1. dissociation of adsorbed CN into C and N adatoms on Mo(110) with 10.7 preadsorbed O atoms per nm², surface cell area 1.12 nm²: r²SCAN+rVV10//rev-vdW-DF2 (remark: the same calculation in rev-vdW-DF2 missed its lab check on clean surfaces' barriers; the layer rearranges into a higher form than its reference, and a lower one may exist; the layer has a lower arrangement that the search missed; the barrier may be far too high, as the path may not begin at the reactant's lowest pose; the surface itself rearranges) reverse E_a relative to isolated adsorbed products 2.59 eV
2. H loss from adsorbed Si₃H₈ to give SiH₃SiHSiH₃* and H* on the Ni/Si termination of NiSi(111) in the presence of preadsorbed Si (2.6 atoms nm⁻²), surface cell area 1.16 nm²: RPBE//rev-vdW-DF2 reverse E_a relative to isolated adsorbed products 1.35 eV, E_TS − E(gas-phase reactant) 0.85 eV
3. elementary step H₂* → 2H* on Ir(111) with a F precoverage of 7.8 × 10¹⁴ atoms/cm², surface cell area 1.03 nm²: rev-vdW-DF2 (remark: this method missed its lab check on clean surfaces' barriers) reverse E_a relative to isolated adsorbed products 0.27 eV, E_TS − E(gas-phase reactant) -0.66 eV
4. the reaction SiH* → H* + Si* on Ru(0001) precovered with 11.8 F per nm², 1.02 nm² cell: rev-vdW-DF2 (remark: this method missed its lab check on clean surfaces' barriers; only an estimate, as no saddle converged) reverse E_a relative to isolated adsorbed products 0.35 eV, ΔE_TS relative to the clean surface (gas-phase reference for both) 1.79 eV
5. N₂ dissociation (N₂* → 2 N*) on Rh(111) with 7.9 preadsorbed NH per nm², surface cell area 1.01 nm²: RPBE//rev-vdW-DF2 (remark: the layer rearranges into a higher form than its reference, and a lower one may exist) reverse E_a relative to isolated adsorbed products 1.66 eV, E_TS − E(gas-phase reactant) 4.26 eV, ΔE_TS relative to the clean surface (gas-phase reference for both) 1.88 eV
6. decomposition of SiHF* to SiH* + F* over silicon-terminated C54 TiSi₂(111) with additional preadsorbed silicon (17.6 atoms/nm²), surface cell area 1.36 nm²: RPBE//rev-vdW-DF2 (remark: the surface itself rearranges; the layer rearranges into a lower form than its reference; an adsorbed state may be short-lived; the layer has a lower arrangement that the search missed; the search may have missed a lower arrangement of the layer) reverse E_a relative to isolated adsorbed products 1.09 eV
7. dissociation of adsorbed H₂O into adsorbed OH and H on O-covered, Si-terminated tetragonal MoSi₂(112) (12.1 O nm⁻²), surface cell area 1.24 nm²: rev-vdW-DF2 (remark: this method missed its lab check on clean surfaces' barriers; the surface itself rearranges; the layer rearranges into a higher form than its reference, and a lower one may exist; the layer has a lower arrangement that the search missed; may include a further rebuilding of the surface) reverse E_a relative to isolated adsorbed products 1.55 eV
8. the reaction SiH4* + Cl* → SiH3* + HCl* on Co/Si-terminated CoSi(100) precovered with 8.5 Cl per nm², 1.17 nm² cell: RPBE//rev-vdW-DF2 (remark: the surface itself rearranges; the barrier may be too high, as the path starts above the reactants' lowest state; the layer rearranges into a higher form than its reference, and a lower one may exist) reverse E_a relative to isolated adsorbed products 2.82 eV
9. elementary step CHCHCHCC* → CHCHCH* + C2* over the Si termination of CoSi₂(111) covered by an additional 16.1 Si atoms per nm², surface cell area 1.12 nm²: r²SCAN+rVV10//rev-vdW-DF2 (remark: the same calculation in rev-vdW-DF2 missed its lab check on clean surfaces' barriers; the surface itself rearranges; the products may have a lower form, or attract) reverse E_a relative to isolated adsorbed products 0.33 eV